Simulation summary

Na2TaNbO6 (R3) was studied in SevenNet-l3i5 (machine-learned potential) (remark: without LO-TO splitting), where its highest optical phonon frequency at Γ equals 892 1/cm.
Within GGA-PBE, CdSiH3F3 (Pmmm, #47) is found to have an electronic DOS in a window of about ±0.2 eV centered on the Fermi energy of 0.082 states/eV per atom.